| Crystal | Symmetry | System | Theory | Remark | Result |
|---|---|---|---|---|---|
| amorphous form of InGaZnO₄ | - | Zn atom (bonded to 5 O; 2.67 Å from the defect) at interstitial H (charge +1; as a hydroxyl; nearest metals Ga at 2.4 Å, Ga at 2.7 Å, Zn at 2.7 Å, Ga at 2.8 Å and Ga at 3.2 Å) | LAK on r2SCAN geometries | such values missed their lab check; a learned potential made the glass; includes a lasting rearrangement of the glass | electric quadrupole interaction constant C_Q(⁶⁷Zn) -11.3 MHz |
| a-GaZnO (Ga:Zn = 1:5) | - | Zn atom (bonded to 4 O at 1.91 to 2.05 Å) (the higher in coupling of 2 such), defect-free, melt-quenched sample 2 | DFT-r2SCAN | such values missed their lab check; a learned potential made the glass | electric quadrupole interaction constant C_Q(⁶⁷Zn) 17.2 MHz; EFG tensor asymmetry 0.19 |
| beta-Si3N4 | P63/m | interstitial Si, net spin 1 μB at charge -3 and 0 μB at charge -4, in a metastable form at charge -3 | HISS | an unsure charge correction; this method missed its lab check | (3-/4-) thermodynamic transition level above the valence band edge 5.65 eV; (3-/4-) thermodynamic transition level below the conduction band edge 0.98 eV |
| appearance of H⁺ from gaseous C₂HF₃ under electron impact (co-products: C₂F₃ + 2 e⁻) | - | parent molecule: trifluoroethylene | CCSD(T)//ωB97X-D3(BJ) | - | reaction threshold energy from thermochemistry at 0 K 18.63 eV |
| the gas-phase reaction Al(CH3CH(CH3)O)(CH3)2 + Si(OCH3)(OSiH3)3 → Al(CH3CH(CH3)O)(CH3O)(CH3) + Si(CH3)(OSiH3)3 | - | second reactant: a molecular model of a methoxy group; surface modeled: silica | ωB97M-V//ωB97X-D3(BJ) | not checked against measurements | enthalpy of the singlet transition state relative to the separated reactants at 298 K 11.0 kJ/mol |
| baddeleyite (ZrO₂) | - | N_O–Hᵢ center, charge 0, on the O site with 3 Zr at 2.05 to 2.16 Å, atom: N with 1 H at 1.03 Å, 3 Zr at 2.13 to 2.22 Å and 3 O at 2.60 to 2.76 Å, part of the defect | DFT-r2SCAN | - | ground-state partial charge on nitrogen from Bader analysis -1.53 e |
| bare W(110) | - | N atom (in N2; bonded to N, and to 3 W of the surface; one of 2 alike) of reacted N2O (split into N2 (on W) and O (on W)), coverage 0.88 per nm² | r2SCAN ΔSCF on r2SCAN+rVV10 geometries | its lab check passed, but had no case like this; other products may be lower | nitrogen 1s electron binding energy below the Fermi level after calibration against a single experimental peak 398.43 eV |
| gas-phase dissociation SnH(vinyl) → Sn(vinyl) + H | - | - | B2GP-PLYP-D3(BJ)//ωB97X-D3(BJ) | not checked against measurements | bond dissociation energy D_0 2.53 eV |
| the gas-phase dissociative ionization e⁻ + SiH3(NiPr2) → SiH2(NiPr2) + H⁺ + 2 e⁻ | - | - | r2SCAN-D4//ωB97X-D3(BJ) | not checked against measurements | reaction threshold energy from thermochemistry at 0 K 17.16 eV |
| hexagonal TaB₂ | P6/mmm, no. 191 | Cu diffusing interstitially | PBEsol on r2SCAN geometries | not checked against measurements | 3D migration barrier 3.32 eV; highest saddle-point energy along the Cu diffusion path relative to bulk Cu 9.33 eV; relative energy of the true interstitial configuration, referenced to the most stable configuration with the atom on a host site 3.06 eV; migration barrier for purely interstitial diffusion, without occupying a host lattice site 0.26 eV |
| Ca (single atom) / free-standing pristine 1L 1T-PtS₂ | - | - | RPBE on r2SCAN+rVV10 geometries | the same calculation in r2SCAN+rVV10 missed its lab check | adsorption energy at the most stable site, relative to the isolated atom (positive = bound) 2.27 eV; saddle-point energy for passing through, measured from the free-atom limit 0.89 eV |
| α-cristobalite SiO₂(101) surface with 4.9 single silanol groups per nm² | - | C atom (in C9H24HfN3O3; bonded to H, N, C and O) of the adsorbed product of the step O-Hf(NEtMe)3* + O3 → O-Hf(NEtMe)2(NMeCHMe-OOOH)* (earlier: Hf(NEtMe)4 binds at O-H and loses NEtMe as HNEtMe), adsorbed at an areal density of 0.61/nm² | r2SCAN ΔSCF on r2SCAN+rVV10 geometries | not checked against measurements; the product may have lower forms | carbon 1s core-electron binding energy shift (ΔCEBE) from C bonded to 2 H, N and C in gaseous tetrakis(ethylmethylamino)hafnium 1.54 eV; initial-state part of the C 1s shift (relative to C bonded to 2 H, N and C in gaseous Hf(NEtMe)4) 2.37 eV; final-state (screening) part of the C 1s shift (relative to C bonded to 2 H, N and C in gaseous Hf(NEtMe)4) -0.83 eV |